Calculated properties

The (0001) surface of KSc3Zr2S6 in P-3m1 was studied in r2SCAN, where its surface energy equals 0.59 J/m2.
the Ta$_2$C (10$\bar{1}$0) surface in P6$_3$/mmc, No. 194 was studied in r2SCAN, where its surface energy equals 2.59 J/m2.
Within RPBE, the CrB-type NiB (111) surface (spin-restricted) is found to have a surface energy of 1.35 J/m2.
Within r2SCAN, the SO$_2$ (211) surface in Aea2, No. 41 is found to have a surface energy of 0.10 J/m2.
the Ho$_3$CuGeS$_7$ (10$\bar{1}$0) surface in P6$_3$, No. 173 was studied in r2SCAN, where its surface energy equals 0.68 J/m2.
The (-111) surface of Cd15Be4InS20 in P1 was studied in r2SCAN, where its surface energy equals 0.55 J/m2.
the Pb$_6$Sc$_7$Hf$_8$N$_{12}$ (001) surface in C2/m, No. 12 was studied in r2SCAN, where its surface energy equals 0.13 J/m2.
Within r2SCAN+rVV10, the orthorhombic Ba<sub>2</sub>P<sub>2</sub>SbTa (001) surface in Pnma, No. 62 is found to have a surface energy of 0.67 J/m2.